Calculated properties

crystal & space group & functional & remark & energy of mixing from ScPd5Ge2 and LaPd5Ge2 in the Immm structure [meV/atom] \\
\hline
LaScPd10Ge4 & C2/m & TM & doubtful: it includes the strain energy of another functional's geometry & 4.776 \\